Calculated properties

wurtzite ZnO (#186), P at the O position (PO), overall spin moment 1 μB when the defect charge is +2, 0 μB when it is +1; r²SCAN + one-dimensional multiphonon theory with HSE06 coupling (remark: one charge is never the lowest (negative U); the spin is unsure; other routes probably dominate; such values missed their lab check badly, and real capture can be far faster); direct multiphonon capture cross-section at 300 K (electron capture at charge +2): 6.8e-16 cm²
Al8SbAs7 (F-43m), Te on Sb's site, an ordered alloy, with the pure elements as reservoirs; rev-vdW-DF2 with HSE06 band edges (remark: not checked against measurements); formation energy with Fermi level in mid gap: -0.56 eV; most stable charge with Fermi level in mid gap: 1 e
bare β-Ga2O3(010), ordered monolayer of the alcohol C12H26O (R-OH → RO* + H*, R = dodecyl, H* on a surface anion), 4.37 molecules per nm², 3 per cell; rev-vdW-DF2 (remark: this kind of calculation missed its lab check; such tilts were far too large); mean tilt of the tails from the surface normal: 39.7 degrees
a Si vacancy near the interface of pseudomorphic Si on Si0.75Ge0.25(001), 2.0 Å into the Si from interface 1, at a site bonded to 4 Si; HSE06 (remark: one site in one model); net spin moment (charge state -2): 0.00 μB; shortest distance across the vacancy, Si-Si (charge state -2): 2.58 Å
parallel bilayer of H-WTe2 on ZrS2 in AbC BcB stacking, atomic planes listed from the bottom, A/B/C for anions, layers strained to share one in-plane unit cell; rev-vdW-DF2 (remark: not checked against measurements; rough, as the gap is nearly or fully closed; sensitive to the choice of valence shells); energy relative to AbC AbA stacking: 18.05 meV per unit cell; interlayer spacing between the facing atomic planes: 3.213 Å
bare Ge(100) slab with p(2×2) dimer buckling, C atom (in C4H13N2Si; bonded to 3 H and N; one of 4 alike) of the adsorbed product of the step SiH(NMe2)3 → SiH(NMe2)2* + NMe2*, adsorbed at a surface density of 0.78 × 10¹⁴ per cm²; PBEsol ΔSCF on r²SCAN+rVV10 geometries (remark: its lab check passed, but had no case like this; the product may have lower forms); core-level C 1s binding energy (from the vacuum level of the adsorbate-free surface, calibrated to one measured line): 290.68 eV
Sc replacing Cu at the Σ5 [001](210) symmetrical tilt boundary of fcc Cu, uniaxial tensile strain along the GB normal at 0 K with fixed transverse dimensions, one scandium atom per 0.14 nm² of GB, bicrystal of 30 sites, 3.6 Å wide at its narrowest, 12 Å between GBs; PBEsol (remark: not checked against measurements); change in the ideal tensile strength from the clean boundary's: -39.2 %
amorphous InZnO_x (In/Zn = 1/3), In atom (with a share of the trapped electrons; neighbours O at 2.12, 2.23, 2.26, 2.26 and 2.45 Å; nearest metal In at 3.04 Å; 2.0 Å from the defect) at an O vacancy (charge 0; the missing O was bonded to 2 In and 2 Zn; nearest metals In at 1.5 Å, In at 2.0 Å, Zn at 2.5 Å, Zn at 2.9 Å and Zn at 3.0 Å); r2SCAN (remark: not checked against measurements; a learned potential made the glass; includes a lasting rearrangement of the glass; with the core hole its sign may differ); initial-state In 1s binding-energy shift (relative to its element's mean in the defect-free film): 0.31 eV; initial-state In 1s binding-energy shift (relative to the same atom without the defect): 0.21 eV
amorphous InZnO_x (In/Zn = 1/2), O atom (bonded to 2 In and 1 Zn; to 2 In and 2 Zn without the defect; 3.99 Å from the defect) at an O vacancy (charge +2; the missing O was bonded to 1 In and 3 Zn; nearest metals Zn at 1.9 Å, Zn at 2.3 Å, In at 2.3 Å, Zn at 2.6 Å and Zn at 2.9 Å); r2SCAN (remark: not checked against measurements; a learned potential made the glass; without the cell's charged background, about 0.2 eV higher per unit of positive charge; with the core hole its sign may differ); initial-state O 1s binding-energy shift (relative to its element's mean in the defect-free film): -0.40 eV; initial-state O 1s binding-energy shift (relative to the same atom without the defect): 0.05 eV
dehydrated a-SiO$_{2}$ surface carrying free OH groups (1.4 per nm²) alongside strained, exposed Si atoms, N atom (in C9H17N2Zr; bonded to 2 C and Zr; N-C 1.44 to 1.45 Å, N-Zr 2.05 Å) of reacted ZrCp(NMe2)3 (split into C9H17N2Zr (on O) and C2H6N (on Si)), adsorbed at a surface density of 0.69 × 10¹⁴ per cm²; HSE06 ΔSCF on r²SCAN+rVV10 geometries (remark: not checked against measurements; one small patch, and a learned potential made the glass; the surface is metastable, as it has a lower form; other products may be lower); core-level N 1s binding-energy shift (relative to N bonded to 2 C and Zr in gaseous ZrCp(NMe2)3, a mean over 3 such atoms): 0.10 eV
4H-SiC(0001) surface with each topmost Si atom terminated by one H atom, etch step (*C)SiH3 + H(g) → *C• + SiH4(g) (H• breaking the last Si-C back bond, from the Si side; once the site has reacted with 2 H2), simulation box with 0.98 nm² in-plane area; rev-vdW-DF2//r²SCAN+rVV10 (remark: r2SCAN+rVV10 missed its lab check on barriers; a lower path may exist; may include the relief of strain in an etched pit; on the hexagonally stacked one of this polytype's two terraces; semilocal DFT tends to lower or remove radicals' barriers); reverse barrier (from the adsorbed products): 2.27 eV
gaseous AlMeF2, name: difluoro(methyl)aluminium; binary-encounter-Bethe (BEB) theory on G0W0 levels//ωB97X-D3(BJ) (remark: not checked against measurements); total electron-impact ionization cross section at 15 eV: 0.257 Å²; total electron-impact ionization cross section at 20 eV: 1.77 Å²; total electron-impact ionization cross section at 30 eV: 4.28 Å²; total electron-impact ionization cross section at 50 eV: 6.65 Å²; total electron-impact ionization cross section at 70 eV: 7.44 Å²; total electron-impact ionization cross section at 100 eV: 7.59 Å²